{"formula": "CaTi2S4", "sg": "Imma", "xc": "DFT (LDA)", "magnetic moment [μB/atom]": 0.00}
{"formula": "hexagonal MoTiS₂Te₂", "sg": "No. 187", "case": "+0.75% biaxial strain in the (0001) plane", "xc": "r2SCAN+rVV10", "magnetic moment [μB/atom]": 0.04}
{"formula": "monoclinic NbV₂TiO₈", "sg": "No. 12", "case": "+1% biaxial strain in the (010) plane", "xc": "DFT-PBE", "magnetic moment [μB/atom]": 0.25}
{"formula": "MnCl₂", "case": "2D slab, on the lattice of MgCl2", "xc": "WC", "magnetic moment [μB/atom]": 1.67}
{"formula": "tetragonal Ni₉Pt₂Fe", "sg": "No. 123", "xc": "LAK", "magnetic moment [μB/atom]": 0.91}
{"formula": "hexagonal Cu₉Ni", "sg": "No. 187", "xc": "DFT-r2SCAN", "magnetic moment [μB/atom]": 0.03}
{"formula": "Mn4Te3Se", "sg": "R-3m", "xc": "DFT-PBEsol", "magnetic moment [μB/atom]": 0.00}
{"formula": "orthorhombic Co₃Cr₂O₈", "sg": "No. 64", "xc": "DFT-r2SCAN", "magnetic moment [μB/atom]": 0.85}
{"formula": "Fe3Pd", "sg": "R-3m", "case": "on the lattice of Fe3Co", "xc": "WC", "magnetic moment [μB/atom]": 1.76}
{"formula": "tetragonal NdOCl", "sg": "No. 129", "case": "+1.5% uniaxial strain along [100], other dimensions held", "xc": "DFT-PBEsol", "magnetic moment [μB/atom]": 1.00}
{"formula": "trigonal Fe₂Pt", "sg": "No. 164", "xc": "DFT-PBEsol", "magnetic moment [μB/atom]": 1.94}
{"formula": "monoclinic CrLi₂F₅", "sg": "No. 15", "xc": "DFT-r2SCAN", "magnetic moment [μB/atom]": 0.38}